Crystal	Symmetry	Method	Formation enthalpy [eV/atom]
ZnAlBS4	I-4	HSE06	-0.9
Hf2GaC	P6_3/mmc	r2SCAN	-0.9
AgMg2InS4	Pmn2_1	HSE06	-1.1
Zr2TcIn	Fm-3m	r2SCAN	-0.3